First-principles data

the (11-20) trigonal Ge2SeSnTe2 surface [P3m1] (film thickness 6.3 Å) was studied in DFT-PBEsol, where its ionization potential (IP) equals 4.64 eV. the (110) tetragonal AgInS2 surface (film thickness 4.2 Å) was studied in DFT-PBE, where its ionization potential (IP) equals 6.09 eV. Within DFT-PBEsol, the (100) orthorhombic GaLiS2 surface [Pmn21] (film thickness 9.5 Å) is found to have an ionization potential (IP) of 6.11 eV. the (11-20) hexagonal diamond Si surface [P63/mmc] (5.7 Å layer with hydrogen surface passivation) was studied in hybrid DFT (HSE06), where its ionization potential (IP) equals 5.69 eV. Within DFT (r2SCAN), the (11-20) rhombohedral AlInMgO4 surface [R3m] (film thickness 6.6 Å) is found to have an ionization potential (IP) of 6.06 eV. The (001) surface of Bi2O3 [P-421c] (11.1 Å film) was studied in r2SCAN+rVV10, where its ionization potential (IP) equals 6.83 eV. Within DFT (LDA), the (110) tetragonal ordered Mg0.5Zn0.5O surface [P4/mmm] (film thickness 6.4 Å) is found to have an ionization potential (IP) of 4.59 eV. Within DFT (r2SCAN), the (001) pyrite-type As2Pd surface (film thickness 6.0 Å) is found to have an ionization potential (IP) of 5.03 eV. A two-dimensional crystal of monoclinic SSeSn [C2/m] (2-layer stack) was studied in PBE+D3(BJ), where its ionization potential (IP) equals 6.09 eV. the (010) monoclinic Sb2SeTe2 surface [Cm] (film thickness 4.2 Å) was studied in RPBE+D3, where its ionization potential (IP) equals 4.61 eV. the (110) vacancy-ordered double perovskite Cl6Cs2Pb surface (film thickness 15.3 Å) was studied in DFT-PBE, where its ionization potential (IP) equals 7.28 eV. Within RPBE, the (010) monoclinic ClNOs2P2 surface [Pc] (film thickness 5.6 Å) is found to have an ionization potential (IP) of 4.65 eV.